Calculated properties

According to DFT-LDA, HfO<sub>2</sub> (polar orthorhombic, No. 29) doped with Ca and Nb on 3.12% and 6.25% of the cation sites respectively (zero external stress, single Hf<sub>29</sub>Nb<sub>2</sub>CaO<sub>64</sub> SQS cell, concerted ferroelectric switching via tetragonal geometry) (remark: not checked against measurements) has a polarization reversal barrier of 66.8 meV per formula unit, an E<sub>reversed</sub> − E<sub>initial</sub> (dopants fixed in place) of -3.7 meV per formula unit and a ferroelectric polarization P<sub>s</sub> along c, half of the total reversal 2P_s of 57.1 μC/cm². According to r²SCAN+rVV10, ZrO<sub>2</sub> (polar orthorhombic, No. 29) doped with La and Nb on 6.25% and 6.25% of the cation sites respectively ((001)-oriented film at -2% biaxial strain, single Zr<sub>28</sub>La<sub>2</sub>Nb<sub>2</sub>O<sub>64</sub> special quasirandom structure, lowest unconstrained polarization-switching path found for 32 formula units) (remark: not checked against measurements) has a polarization reversal barrier of 17.5 meV per formula unit. According to r2SCAN meta-GGA, the noncentrosymmetric orthorhombic Pca2₁ polymorph of ZrO<sub>2</sub> ((101) film, 0% biaxial strain, homogeneous switching via the tetragonal phase) (remark: not checked against measurements) has a polarization reversal barrier of 42.0 meV per formula unit and a ferroelectric polarization P<sub>s</sub> along c, half of the total reversal 2P_s of 51.7 μC/cm². At the HSE06 on r²SCAN+rVV10 geometries level, wurtzite Al<sub>0.67</sub>Sc<sub>0.33</sub>N alloyed with Hf at 8.33% of the metal sites and C at 8.33% of the non-metal sites (zero stress, single Al<sub>28</sub>Sc<sub>16</sub>Hf<sub>4</sub>C<sub>4</sub>N<sub>44</sub> SQS, lowest-energy unconstrained switching path found, 48 f.u. reversed) (remark: not checked against measurements) shows a polarization reversal barrier of 45.7 meV per formula unit. At the r2SCAN meta-GGA level, Pca2_1 Hf<sub>0.5</sub>Zr<sub>0.5</sub>O<sub>2</sub>:(La,Gd) with 3.12% La and 3.12% Gd on the cation sublattice and 1.56% charge-compensating V_O on the O sublattice (zero stress, single Hf<sub>15</sub>Zr<sub>15</sub>LaGdO<sub>63</sub> SQS, lowest-energy unconstrained switching path found, 32 f.u. reversed) (remark: not checked against measurements) shows a polarization reversal barrier of 39.8 meV per formula unit. According to DFT (PBEsol), polar orthorhombic (Pca21) Hf0.5Zr0.5O2 with C on 3.12% of the anion sites and compensating vacancies on 3.12% of the O sites (stress-free, one quasi-random Hf16Zr16C2O60 cell, uniform polarization reversal with the polar and spacer layers swapping roles) (remark: not checked against measurements) has a polarization reversal barrier of 50.5 meV per formula unit, an E<sub>reversed</sub> − E<sub>initial</sub> (dopants fixed in place) of 40.6 meV per formula unit and a ferroelectric polarization P<sub>s</sub> along c, half of the total reversal 2P_s of 47.5 μC/cm². According to r²SCAN+rVV10, polar orthorhombic (Pca21) Hf0.5Zr0.5O2 with La on 12.5% of the cation sites and Mo on 6.25% of the cation sites (stress-free, one quasi-random Hf13Zr13La4Mo2O64 cell, uniform polarization reversal with oxygen crossing the cation planes, through Pbcm) (remark: not checked against measurements) has a polarization reversal barrier of 155.2 meV per formula unit, an E<sub>reversed</sub> − E<sub>initial</sub> (dopants fixed in place) of 3.7 meV per formula unit and a ferroelectric polarization P<sub>s</sub> along c, half of the total reversal 2P_s of 74.9 μC/cm². According to r²SCAN+rVV10, polar Pca2₁ Hf<sub>0.5</sub>Zr<sub>0.5</sub>O<sub>2</sub> containing Gd on 6.25% of cation sites together with compensating O-site vacancies on 1.56% of O sites (uniform switching through the tetragonal structure, (001) film, ε<sub>biax</sub> = +2%, one quasirandom Hf<sub>15</sub>Zr<sub>15</sub>Gd<sub>2</sub>O<sub>63</sub> cell) (remark: not checked against measurements; the tetragonal structure is no minimum here, so the path may pass by others) has a polarization reversal barrier of 46.5 meV per formula unit, an E<sub>reversed</sub> − E<sub>initial</sub> (dopants fixed in place) of 19.3 meV per formula unit and a ferroelectric polarization P<sub>s</sub> along c, half of the total reversal 2P_s of 41.6 μC/cm².